Computed values

We ran r2SCAN ΔSCF on an O atom (neighbours Zn at 1.89 Å (which has 4 O), Zn at 1.95 Å (4 O), Zn at 1.97 Å (4 O), Zn at 2.07 Å (4 O); 3.86 Å from the defect) at an O vacancy (charge 0; the missing O was bonded to 2 In and 2 Zn; nearest metals In at 1.5 Å, Zn at 2.0 Å, In at 2.5 Å, Zn at 2.5 Å and Zn at 3.3 Å) in indium zinc oxide (amorphous, 1 In per 5 Zn) (remark: not checked against measurements; a learned potential made the glass; includes a lasting rearrangement of the glass) and found that its O 1s chemical shift in binding energy, referenced to the average of all O sites in the defect-free film is -0.04 eV.
We ran r2SCAN (VASP) on H interstitial at the (111) coherent twin boundary in gold (Au) in Fm-3m, #225 and found that its Bader charge of H at the lowest-energy site in the fault is 0.0 e, its distance from H to its nearest Au neighbour at the most energetically favourable site in the fault is 1.887 Å, its hydrogen Bader net charge away from the fault (bulk-like site) is 0.0 e, its shortest nearest-neighbour distance d(H–Au) at a site remote from the fault is 1.893 Å and its relaxation volume far from the fault is 4.9 Å³.